Within r2SCAN, hexagonal Fe4YB (P6/mmm, #191) is found to have a 450 nm reflectance of 53 %, a 550 nm reflectance of 56 %, a 633 nm reflectance of 58 % and a 650 nm reflectance of 59 %.
Ti2Be17 (R-3m) was studied in r2SCAN, where its 450 nm reflectance equals 48 %, its 550 nm reflectance equals 50 %, its 633 nm reflectance equals 52 % and its 650 nm reflectance equals 53 %.
tetragonal Ga4Ru5Zr (P4/mmm, #123) was studied in r2SCAN, where its 450 nm reflectance equals 45 %, its 550 nm reflectance equals 45 %, its 633 nm reflectance equals 42 % and its 650 nm reflectance equals 40 %.
rhombohedral ScCl (R-3m, #166) was studied in r2SCAN+rVV10, where its 450 nm reflectance equals 25 %, its 550 nm reflectance equals 34 %, its 633 nm reflectance equals 31 % and its 650 nm reflectance equals 31 %.
Within r2SCAN, Ba2Pt2Ge (C2/c) is found to have a 450 nm reflectance of 43 %, a 550 nm reflectance of 51 %, a 633 nm reflectance of 51 % and a 650 nm reflectance of 51 %.
Within r2SCAN, tetragonal In8AgY2 (P4/mmm, #123) is found to have a 450 nm reflectance of 68 %, a 550 nm reflectance of 70 %, a 633 nm reflectance of 73 % and a 650 nm reflectance of 73 %.
trigonal In2Hf4CP (P-3m1, #164) was studied in r2SCAN, where its 450 nm reflectance equals 48 %, its 550 nm reflectance equals 50 %, its 633 nm reflectance equals 52 % and its 650 nm reflectance equals 52 %.
monoclinic IrCeSr2O6 (P21/c, #14) was studied in r2SCAN, where its 450 nm reflectance equals 17 %, its 550 nm reflectance equals 13 %, its 633 nm reflectance equals 20 % and its 650 nm reflectance equals 22 %.
Y3BiS2 (P-3m1) was studied in r2SCAN, where its 450 nm reflectance equals 23 %, its 550 nm reflectance equals 35 %, its 633 nm reflectance equals 56 % and its 650 nm reflectance equals 58 %.
Within r2SCAN, cubic InCuLa2 (Fm-3m, #225) is found to have a 450 nm reflectance of 51 %, a 550 nm reflectance of 57 %, a 633 nm reflectance of 53 % and a 650 nm reflectance of 52 %.
Within r2SCAN, Rh2Pt (P-3m1) is found to have a 450 nm reflectance of 76 %, a 550 nm reflectance of 81 %, a 633 nm reflectance of 80 % and a 650 nm reflectance of 81 %.
cubic Re24Hf5 (I-43m, #217) was studied in r2SCAN, where its 450 nm reflectance equals 58 %, its 550 nm reflectance equals 60 %, its 633 nm reflectance equals 61 % and its 650 nm reflectance equals 60 %.
hexagonal InAuMg6 (P-6m2, #187) was studied in r2SCAN, where its 450 nm reflectance equals 79 %, its 550 nm reflectance equals 77 %, its 633 nm reflectance equals 78 % and its 650 nm reflectance equals 79 %.
Within r2SCAN, tetragonal Rh4Mg3Ca (P4/mmm, #123) is found to have a 450 nm reflectance of 51 %, a 550 nm reflectance of 54 %, a 633 nm reflectance of 56 % and a 650 nm reflectance of 57 %.
orthorhombic YLa3Sb2 (Immm, #71) was studied in r2SCAN+rVV10, where its 450 nm reflectance equals 38 %, its 550 nm reflectance equals 38 %, its 633 nm reflectance equals 40 % and its 650 nm reflectance equals 41 %.
Within r2SCAN, Ca2Rh2ZnSn3 (Cm) is found to have a 450 nm reflectance of 43 %, a 550 nm reflectance of 45 %, a 633 nm reflectance of 49 % and a 650 nm reflectance of 50 %.
monoclinic Ra2YbB2O6 (C2/m, #12) was studied in r2SCAN, where its 450 nm reflectance equals 8 %, its 550 nm reflectance equals 9 %, its 633 nm reflectance equals 11 % and its 650 nm reflectance equals 11 %.
orthorhombic Rh3La2 (Fdd2, #43) was studied in r2SCAN, where its 450 nm reflectance equals 56 %, its 550 nm reflectance equals 57 %, its 633 nm reflectance equals 57 % and its 650 nm reflectance equals 58 %.
tetragonal Sn2Sc2Y2C (I4/mmm, #139) was studied in r2SCAN, where its 450 nm reflectance equals 40 %, its 550 nm reflectance equals 50 %, its 633 nm reflectance equals 49 % and its 650 nm reflectance equals 49 %.
Ca2TiPt4Ge3 (P-4m2) was studied in r2SCAN, where its 450 nm reflectance equals 47 %, its 550 nm reflectance equals 51 %, its 633 nm reflectance equals 48 % and its 650 nm reflectance equals 47 %.
Within r2SCAN, ScAuGa5 (P4/mmm) is found to have a 450 nm reflectance of 64 %, a 550 nm reflectance of 64 %, a 633 nm reflectance of 65 % and a 650 nm reflectance of 66 %.
Within r2SCAN, tetragonal Ru3Sc2Y (P4/mmm, #123) is found to have a 450 nm reflectance of 38 %, a 550 nm reflectance of 44 %, a 633 nm reflectance of 37 % and a 650 nm reflectance of 36 %.
Within r2SCAN, tetragonal Sc10C3Sb4 (I4/mmm, #139) is found to have a 450 nm reflectance of 36 %, a 550 nm reflectance of 31 %, a 633 nm reflectance of 29 % and a 650 nm reflectance of 29 %.
Within r2SCAN, tetragonal IrSc2Si2 (P4/mbm, #127) is found to have a 450 nm reflectance of 44 %, a 550 nm reflectance of 44 %, a 633 nm reflectance of 44 % and a 650 nm reflectance of 44 %.